Simulation summary

1. gaseous AlMe2(hfac), name: (hexafluoroacetylacetonato)dimethylaluminium: G0W0@ωB97X-D3(BJ)//ωB97X-D3(BJ) (remark: not checked against measurements) binding energy of the occupied level numbered 20 from the HOMO, degenerate sets counted once 21.7 eV, binding energy of the occupied level numbered 21 from the HOMO, degenerate sets counted once 21.8 eV, binding energy of the occupied level numbered 22 from the HOMO, degenerate sets counted once 22.7 eV, binding energy of the occupied level numbered 23 from the HOMO, degenerate sets counted once 24.4 eV, binding energy of the occupied level numbered 24 from the HOMO, degenerate sets counted once 25.3 eV, binding energy of the occupied level numbered 25 from the HOMO, degenerate sets counted once 26.4 eV